## CsAlSi in P-6m2
WC results
bulk modulus K: 32 GPa

## 4H-ZnS
r2SCAN meta-GGA results
calculated VBM–CBM gap: 2.74 eV
experiment: band gap = 3.85 eV (4H)

## ordered InSe0.75S0.25 in R3m, pressure: 0.5 GPa
r2SCAN+D3(BJ) results
volume: 28.2 A^3/atom

## Ir2RhAl3 in Cmmm, +2% biaxial strain in the (001) plane, other dimensions held
TPSS results
density of states within about 0.2 eV of the Fermi energy: 0.373 states/eV per atom

## CaPtP in P63/mmc
HSE03 results
calculated VBM–CBM gap: 0.00 eV

## ZrHf2B6 in P6/mmm
HSE12s results
density of states within about 0.2 eV of the Fermi energy: 0.081 states/eV per atom

## Mn2CdZnO4 in I-42m
DFT (PBEsol) results
remark: not the ground state
net magnetic moment μ: 1.23 μB/atom

## AgC2SeSO6F6 in P1
HSEsol results
density of states within about 0.4 eV of the Fermi energy: 0.115 states/eV per atom

## Nb2CSb MAX phase
HSE06 hybrid DFT results
volume: 15.7 A^3/atom

## HfSn2Se6 in C2/m
rVV10 results
bulk modulus K: 35 GPa

## Cs5H3F2 in C2/m, -1.2% biaxial strain in the (001) plane
DFT (PBEsol) results
volume: 28.1 A^3/atom

## LaH2Br in R-3m
HSE06+D3 results
volume: 18.7 A^3/atom

## Cs3KAg2P2 in Pm
HSE06 hybrid DFT results
calculated VBM–CBM gap: 1.61 eV

## BeZn3Se2Te2 in Pmm2
HISS+SOC results
calculated VBM–CBM gap: 2.51 eV

## Al4Ga4P3As4Sb in Pm
LAK results
remark: doubtful: it includes the strain energy of another functional's geometry
excess enthalpy over a mechanical mixture of Pm Ga8P3As4Sb and Pm Al8P3As4Sb: 2.130 meV/atom

## Si2SnGe in Cc, +2% uniaxial strain along [001]
HSEsol results
lowest optical phonon frequency at Γ (imaginary shown as negative): 80.10 cm^-1

## Na2S2O5 in P21/m
MACE-MPA-0 (machine-learned potential) results
highest zone-center phonon frequency of the computed cell: 1115 cm^-1

## Na4HCl2Br in P2/m
r2SCAN meta-GGA results
⟨d⟩ from the Na site to its 6 NNs: 2.797 Å

## AlScGe2O7 in C2
HSE06+BSE results
refractive index at λ = 589 nm from the Bethe–Salpeter equation: 1.974

## Pb3SnS2Se2 in Cmmm
r2SCAN meta-GGA results
ΔEf: -0.60 eV/atom

## Mg2VO3 in Immm
MGGAC results
highest spin magnetic moment among all atomic sites: 2.560 μ_B

## Mn2FeSi in F-43m
HISS results
remark: not the ground state; doubtful: the cell isn't fully relaxed
net magnetic moment μ: 2.75 μB/atom

## LuZnPO in R-3m, [1-100] axis strained uniaxially by -2.4%
r2SCAN meta-GGA results
c-axis lattice parameter: 30.00 Å
mass per unit volume: 7.668 g/cm^3
⟨dNN⟩: 2.265 Å
shortest P–neighbor distance in the first coordination shell: 2.325 Å
longest P bond length in the first coordination shell: 2.550 Å
average Poisson strain: 0.659 %

## ordered Cd0.75Zn0.25O in P-43m, (110)-plane biaxial strain: -0.5%
WC results
volume: 15.0 A^3/atom

## Cs4HCl2Br in P2/m
r2SCAN+D4 results
remark: doubtful
hole effective mass (harmonic mean over directions): 4.742 m_e

## ZnHgTi2O6 in R3, +2.4% uniaxial strain along [0001]
r2SCAN+D3(BJ) results
ε∞ (isotropic average): 5.807
polarization-averaged long-wavelength refractive index: 2.410
ne − no: -0.158

## 2H delafossite YCuO2, (0001)-plane biaxial strain: -1%
DFT (PBEsol) results
lowest optical phonon frequency at Γ (imaginary shown as negative): 37.61 cm^-1
ε∞ (isotropic average): 5.094
polarization-averaged long-wavelength refractive index: 2.257
ne − no: -0.129

## BeZn4S3Se2 in R3m
DFT (PBEsol) results
lowest optical phonon frequency at Γ (imaginary shown as negative): 42.59 cm^-1
ε∞ (isotropic average): 6.411
polarization-averaged long-wavelength refractive index: 2.532
ne − no: 0.010

## IrAlCu6 in P4/mmm
r2SCAN+SOC results
volume: 12.2 A^3/atom

## CuPSe in Pmn21
r2SCAN meta-GGA results
electron-phonon coupling constant λ: 0.447
electronic MFP λe (T = 300 K): 6.691 nm

## BaCa4Cd in P4/mmm, -3% biaxial strain in the (001) plane
HSEsol results
remark: without LO-TO splitting
highest optical phonon frequency at Γ: 152 cm^-1

## Ta2W2Mo in I4mm
r2SCAN+SOC results
density of states within about 0.2 eV of the Fermi energy: 0.480 states/eV per atom